HSE06 hybrid DFT predicts that hafnium zirconate (space group Pm, no. 6) ((3,3) superlattice) has a mean separation ⟨d⟩ between hafnium and its 7 closest neighbors of 2.156 Å and a mean separation ⟨d⟩ between zirconium and its 7 closest neighbors of 2.166 Å.